DFT results

crystal, space group, system, method, remark, result
diamond cubic Si, Fd-3m, "As on Si's site next to interstitial N, net spin 0 μB at charge +2 and 1 μB at charge +1", HISS, one charge is never the lowest (negative U); the pair isn't bound at some charges; such values missed their lab check, "vertical transition energy for radiative electron capture, initial charge state +2 0.94 eV; vertical photoionization energy for electron emission from charge state +1 1.21 eV; vertical emission energy for radiative hole capture at charge state +1 0.21 eV; vertical valence-band-to-defect transition energy, initial charge +2 0.48 eV"
amorphous In-Ga mixed oxide with a molar In-to-Ga ratio of 1:1, -, "O atom (bonded to 2 In and 1 Ga; 3.19 Å from the defect) at interstitial H (charge -1; as H on metal; nearest metals Ga at 1.7 Å, In at 1.8 Å, Ga at 2.7 Å, In at 3.1 Å and Ga at 3.3 Å)", HSE06 on r²SCAN geometries, such values missed their lab check; a learned potential made the glass; usually not the lowest form at this charge; includes a lasting rearrangement of the glass, ¹⁷O quadrupole coupling constant (C_Q) 5.21 MHz
surface reaction HCOOH* → HCO* + OH* on Ir(111) precovered with 1.9 (Cp)/nm², -, cell cross-section 1.61 nm^2, RPBE//rev-vdW-DF2, not checked against measurements; the layer has a lower arrangement that the search missed, ΔE_r (each adsorbed species calculated separately) 0.13 eV
4H-CSi, -, "complex formed by Ga at the Si position and vanadium at the Si position, 4H polytype, charge -1, spin 1/2, on the hexagonal site of Si and the quasi-cubic site of Si, about Cs symmetry, nucleus: Si with 4 C at 1.86 to 1.89 Å, 3.1 Å from the atom with the most spin, mean of 4 alike", PBEsol on HSE06 geometries, the isotropic part lacks core polarization, ²⁹Si isotropic hf coupling (A_xx + A_yy + A_zz)/3 -37.5 MHz; anisotropic ²⁹Si hyperfine constant b (A∥ = a + 2b) -1.61 MHz
Ni substituting for Al at the Σ7 (321)[-111] symmetric tilt grain boundary in CsCl-type RuAl, -, 1.0 solute atoms per nm², LAK + Landauer transport, the same calculation in r2SCAN missed its lab check on pure metals' clean boundaries; may not be converged, solute contribution to the specific grain boundary resistance 0.040 fΩ m²; specific resistance (resistance × area) 1.22 fΩ m²; mean electron reflection probability 62.5 %; areal Landauer conductance 0.5114 ×10¹⁵ S/m²
"substrate-free ZrO₂ film 6 cation layers thick, cut parallel to the (101) plane of the tetragonal P42/nmc crystal", -, "indices referred to a 3.6 × 3.6 × 5.2 Å cell, clean surfaces, 1 Zn substituting for Zr and 1 O vacancy per 45 Å² surface cell, dopants in the second cation layer from the surface", PBEsol on r²SCAN+rVV10 geometries, the same calculation in r2SCAN+rVV10 missed its lab check; the doped film is only metastable with the dopants in the middle; includes a rearrangement of a face with the dopants in the middle, "segregation energy relative to the film centre, negative if favourable -1.047 eV per Zn"
amorphous Ga-Zn mixed oxide with a molar Ga-to-Zn ratio of 1:5, -, "O atom (bonded to 1 Ga and 3 Zn; 3.88 Å from the defect) at interstitial H (charge -1; as a hydroxyl; nearest metals Zn at 2.3 Å, Zn at 2.3 Å, Zn at 2.4 Å, Zn at 2.4 Å and Zn at 2.5 Å)", LAK on r²SCAN geometries, "such values missed their lab check; a learned potential made the glass; it may ionize in a larger cell; metals trap two of the electrons, and in HSE06 such forms are almost never as stable as charge +1; includes a lasting rearrangement of the glass", ¹⁷O quadrupole coupling constant (C_Q) -2.52 MHz
decomposition of surface-bound RhH(PF₃)₄ to surface-bound Rh(PF₃)₄ and H on Rh(111) with 1.9 coadsorbed PF₃ per nm², -, cell cross-section 1.57 nm^2, RPBE//rev-vdW-DF2, "the reactant is unbound in this method, so this means little", reaction barrier measured from the adsorbed reactant 0.16 eV
CuCl2(001), -, "reaction Cu* + 2 Cl* + CH3COOH(g) → Cu vacancy + CuCl(CH3COO)(g) + HCl(g) at a top Cu atom (originally bonded to 4 Cl), 1.67 nm² cell", rev-vdW-DF2//r²SCAN+rVV10, r2SCAN+rVV10 missed its lab check on which materials etch; a lower magnetic state may exist; its electronic state is in doubt, total reaction energy per atom removed 2.88 eV
β-phase Si₃N₄ (0001) surface functionalized with NH₂ at 6.0 groups/nm² and NH at 6.0 groups/nm², -, "etch step (*N)2(*NH)SiCl + HF(g) → (*N)2(*NH)SiF + HCl(g) (HF replacing Cl), supercell cross-section 1.50 nm²", RPBE//r²SCAN+rVV10, not checked against measurements, E_ads = E(surface + reactant) − E(surface) − E(reactant) -0.47 eV
"Pca2₁ Hf₀.₅Zr₀.₅O₂ with 3.12% Ba on cation sites, compensated by vacancies on 1.56% of O sites", -, "(111) film, +2% biaxial strain, Zr₁₆Hf₁₅BaO₆₃ SQS cell, homogeneous polarization switching via Pbcm with O crossing the cation planes", r2SCAN meta-GGA, the same calculation in r2SCAN+rVV10 missed its lab check; real films switch at far lower fields, "ideal coercive field from the steepest point of the switching energy profile, forward 17.0 MV/cm; intrinsic E_c from the steepest slope of the path (backward) 15.7 MV/cm"
Si-O scission by OH⁻(aq) in SiF₃-OTi(OH)₃ (Ti silicate cluster), -, "extra explicit waters: 3, etchant: 1 M, mechanism: associative", LC-ωPBE-D3(BJ)/SMD//B3LYP-D4, "this method missed its lab check; includes the metal's uptake of water; the metal may hold too few waters; forms with a further bridge, which can be much lower, were left out", "Gibbs free energy of the reactant complex relative to the separated reactants at 25 °C -39.2 kJ/mol; ΔG at 25 °C from the separated reactants to the first transition state (Si–O bond formation with hydrogen transfer) -21.5 kJ/mol; ΔG for forming the first intermediate, an adduct, from the separate reactants at 25 °C -61.8 kJ/mol; relative free energy of TS2 at 25 °C (Si-O bond formation, separated reactants taken as zero) -27.2 kJ/mol; ΔG(IM2) relative to isolated reactants (adduct, T = 25 °C) -39.1 kJ/mol; ΔG(INT3, adduct) vs. separated reactants at 25 °C -37.9 kJ/mol"
the 180° domain wall on (010) in polar orthorhombic (Pca21) HfO2, -, "with the tetragonal pattern kept and the polar layers in register, strained across the polar axis by 0% along a and +1.5% along b", r²SCAN+rVV10, -, "avg. Hf bond length, mid-domain 2.150 angstrom; average hafnium bond length at the domain wall 2.166 angstrom; average bond distance around Hf in the transition state of domain-wall migration 2.232 angstrom"
clean anatase TiO₂(101), -, "surface Ti atom (bonded to 5 O, and to F of the adsorbate; 0.8 Å below the adsorbate-free surface's top heavy atom) beside intact adsorbed BF3, θ = 0.86 nm⁻²", HSE06 ΔSCF on r²SCAN+rVV10 geometries, "its lab check passed, but had no case like this; less sure for a transition metal in a compound", Ti 2p3/2 binding energy shift relative to the substrate peak 0.27 eV
additional ruthenium atom in the amorphous SrTiO₃ matrix, -, "charge state +3, E_F at midgap, averaged over the lowest-energy site of each cell", r2SCAN meta-GGA, not checked against measurements; a learned potential made the glass, solution energy relative to bulk Ru 1.73 eV; solution energy relative to a free Ru atom -4.54 eV
OZn, -, "Bi(Zn), total magnetization (μB): 1 for q = +2, 0 for q = +1", r2SCAN meta-GGA, one charge would lose its carrier to a band; this method missed its lab check, double donor level (2+/1+) above E_v -0.39 eV; double donor level (2+/1+) below E_c 1.65 eV
elementary step *Zn(C₂H₅) + *H → *Zn + *C₂H₆ over Pt(111), -, -, r²SCAN+rVV10//rev-vdW-DF2, this method puts whole depositions too far uphill, ΔE_r (each adsorbed species calculated separately) -0.04 eV
gas-phase reaction Ru(C2H5)Cp(CO)2 + C6H5OH → Ru(OC6H5)Cp(CO)2 + C2H6, -, "second reactant: a molecular model of a phenolic hydroxyl; surface modeled: an oxidised carbon mask, or a resist", PBE0-D3(BJ)//ωB97X-D3(BJ), not checked against measurements, enthalpy of the singlet transition state for step 1 of 2 relative to the separated reactants at 298 K 132.5 kJ/mol
amorphous Ga₂O₃ (a-Ga₂O₃), -, "O atom (bonded to 3 Ga; 2.83 Å from the defect) at an O vacancy (charge 0; the missing O was bonded to 3 Ga; nearest metals Ga at 1.4 Å, Ga at 1.6 Å, Ga at 2.3 Å, Ga at 3.1 Å and Ga at 3.6 Å)", r2SCAN meta-GGA, such values missed their lab check; a learned potential made the glass, ¹⁷O quadrupole coupling constant (C_Q) 6.39 MHz; asymmetry parameter of the nuclear quadrupole interaction 0.26
Ni2Al3, P-3m1, "Mg migration by the vacancy mechanism, on Al's site, paired with a vacancy of Al", r2SCAN meta-GGA, not checked against measurements; the host rearranges differently round the pair and the lone vacancy; in the lowest pair an atom of Ni has filled the Al vacancy and left its own site empty, "vacancy–solute binding energy, positive for attraction 0.26 eV"
SnF₄(001) facet, -, "top Sn atom (originally bonded to 6 F) carrying 2 dmae (the surface has 2 F fewer; dmae = 2-dimethylaminoethoxide), 1.65 nm^2 surface supercell", r²SCAN+rVV10, -, Bader charge on Sn 2.73 e; summed ligand Bader charge -0.79 e; outward displacement Δz of the tin atom 0.37 angstrom; shortest Sn–surface bond length 2.14 angstrom; number of unbroken bonds between the Sn atom and the surface 4
zircon-type HfO₄Si, -, "P(Si), charge -1, atom: Si with 4 O at 1.67 to 1.71 Å and 1 P at 2.31 Å, 2.3 Å from the defect", r2SCAN meta-GGA, -, Si Bader charge q (ground state) 3.14 e; defect-induced change in the Bader charge on silicon -0.05 e
the gas-phase abstraction Pt(MeCp)(CH3)3 + CF3 → Pt(cyclo[C(CH2)CHCHCHCH])(CH3)3 + CHF3, -, -, PW6B95-D3(BJ)//ωB97X-D3(BJ), the same calculation in ωB97M-V missed its lab check on activation energies, doublet TS enthalpy relative to isolated reactants (T = 298 K) 22.0 kJ/mol
ordered Hf₀.₅Zr₀.₅O₂, "Pc, #7", "La(Zr)-Y(Zr), polar orthorhombic phase, Hf and Zr in alternate (001) planes, charge 0, atom: Y with 8 O at 2.11 to 3.06 Å, part of the defect", HSE06 ΔSCF on r²SCAN geometries, "such values missed their lab check, which had only other elements", Y 3d core-level binding energy shift relative to substitutional Y on the Hf site in charge state -1 0.33 eV